First-principles data

Calculations on InPt$_2$Ba$_3$ in No. 14 with r²SCAN yield a mean Ba Bader volume of 31.8 Å^3, a mean Pt Bader volume of 38.8 Å^3 and a mean In Bader volume of 35.0 Å^3. With r²SCAN, we obtain for Ga$_4$Pd$_5$Sr$_2$ in No. 69 a mean Sr Bader volume of 19.2 Å^3, a mean Pd Bader volume of 22.2 Å^3 and a mean Ga Bader volume of 16.9 Å^3. Calculations on RuAcLa$_3$ in No. 12 with r²SCAN yield a mean La Bader volume of 35.1 Å^3, a mean Ac Bader volume of 42.8 Å^3 and a mean Ru Bader volume of 31.5 Å^3. Calculations on Sr$_5$Si$_2$N$_6$ in No. 12 with r²SCAN yield a mean Sr Bader volume of 18.1 Å^3, a mean Si Bader volume of 3.7 Å^3 and a mean N Bader volume of 19.5 Å^3. With r²SCAN+U+rVV10, we obtain for NiCu$_2$Tl$_3$Br$_9$ in No. 164 a mean Tl Bader volume of 30.2 Å^3, a mean Cu Bader volume of 11.4 Å^3, a mean Ni Bader volume of 10.8 Å^3 and a mean Br Bader volume of 29.7 Å^3. Calculations on NaRb$_2$GeBr$_5$ in No. 36 with r²SCAN+rVV10 yield a mean Rb Bader volume of 28.4 Å^3, a mean Na Bader volume of 10.4 Å^3, a mean Ge Bader volume of 20.3 Å^3 and a mean Br Bader volume of 41.9 Å^3. With r²SCAN+rVV10, we obtain for VCsPS$_5$ in No. 2 a mean Cs Bader volume of 35.5 Å^3, a mean V Bader volume of 9.2 Å^3, a mean P Bader volume of 9.8 Å^3 and a mean S Bader volume of 30.2 Å^3. With r²SCAN, we obtain for InPd$_2$Sc$_2$ in No. 127 a mean Sc Bader volume of 11.1 Å^3, a mean Pd Bader volume of 23.8 Å^3 and a mean In Bader volume of 25.1 Å^3. Calculations on Sn$_2$Rh$_2$Ca in No. 129 with r²SCAN yield a mean Ca Bader volume of 14.6 Å^3, a mean Rh Bader volume of 23.8 Å^3 and a mean Sn Bader volume of 22.2 Å^3. With r²SCAN+rVV10, we obtain for AgYbRaSe$_3$ in No. 63 a mean Ag Bader volume of 20.0 Å^3, a mean Ra Bader volume of 30.4 Å^3, a mean Yb Bader volume of 15.6 Å^3 and a mean Se Bader volume of 32.6 Å^3. With r²SCAN+rVV10, we obtain for C$_8$H$_6$BrN$_3$S in No. 14 a mean C Bader volume of 10.1 Å^3, a mean H Bader volume of 5.4 Å^3, a mean N Bader volume of 14.5 Å^3, a mean S Bader volume of 25.4 Å^3 and a mean Br Bader volume of 35.9 Å^3. Calculations on Al$_4$Pd$_5$Ti in No. 123 with r²SCAN yield a mean Ti Bader volume of 11.2 Å^3, a mean Pd Bader volume of 21.6 Å^3 and a mean Al Bader volume of 6.5 Å^3. Calculations on Ga$_3$Ir$_2$Ca in No. 63 with r²SCAN yield a mean Ca Bader volume of 14.3 Å^3, a mean Ir Bader volume of 23.1 Å^3 and a mean Ga Bader volume of 15.6 Å^3. Calculations on ferrous metasilicate (FeSiO$_3$) in No. 15 with r²SCAN+U yield a mean Fe Bader volume of 10.4 Å^3, a mean Si Bader volume of 2.8 Å^3 and a mean O Bader volume of 14.2 Å^3. With r²SCAN, we obtain for CrRh2O6 in P42/mnm a mean Cr Bader volume of 6.9 Å^3, a mean Rh Bader volume of 10.6 Å^3 and a mean O Bader volume of 10.4 Å^3. Calculations on Al$_2$Mo$_2$V$_5$ in No. 2 with r²SCAN yield a mean V Bader volume of 12.4 Å^3, a mean Mo Bader volume of 18.6 Å^3 and a mean Al Bader volume of 14.3 Å^3. With r²SCAN, we obtain for CuBaTeF in No. 129 a mean Ba Bader volume of 25.0 Å^3, a mean Cu Bader volume of 15.7 Å^3, a mean Te Bader volume of 36.2 Å^3 and a mean F Bader volume of 15.1 Å^3. With r²SCAN, we obtain for Y4Cu3Au in Pmm2 a mean Y Bader volume of 17.4 Å^3, a mean Cu Bader volume of 25.4 Å^3 and a mean Au Bader volume of 31.6 Å^3. With r²SCAN+rVV10, we obtain for In$_4$BiAgSe$_8$ in No. 160 a mean Ag Bader volume of 24.3 Å^3, a mean Bi Bader volume of 23.0 Å^3, a mean In Bader volume of 18.4 Å^3 and a mean Se Bader volume of 32.3 Å^3. With r²SCAN+rVV10, we obtain for C$_{13}$H$_{12}$ClN$_3$O$_4$ in No. 15 a mean C Bader volume of 9.6 Å^3, a mean H Bader volume of 5.1 Å^3, a mean O Bader volume of 16.9 Å^3, a mean N Bader volume of 15.1 Å^3 and a mean Cl Bader volume of 5.4 Å^3. Calculations on Rh$_4$Cu$_3$SrO$_{12}$ in No. 204 with r²SCAN+U yield a mean Sr Bader volume of 14.0 Å^3, a mean Cu Bader volume of 9.5 Å^3, a mean Rh Bader volume of 10.7 Å^3 and a mean O Bader volume of 10.2 Å^3. With r²SCAN, we obtain for PtNiFe$_7$Ta$_3$ in No. 156 a mean Ta Bader volume of 14.5 Å^3, a mean Fe Bader volume of 11.7 Å^3, a mean Ni Bader volume of 12.6 Å^3 and a mean Pt Bader volume of 19.4 Å^3. Calculations on CuAc$_2$P$_2$O in No. 12 with r²SCAN yield a mean Ac Bader volume of 23.6 Å^3, a mean Cu Bader volume of 16.8 Å^3, a mean P Bader volume of 26.9 Å^3 and a mean O Bader volume of 14.8 Å^3. Calculations on Au$_2$CaSiTe$_4$ in No. 23 with r²SCAN+rVV10 yield a mean Ca Bader volume of 16.6 Å^3, a mean Au Bader volume of 29.4 Å^3, a mean Si Bader volume of 16.1 Å^3 and a mean Te Bader volume of 38.4 Å^3.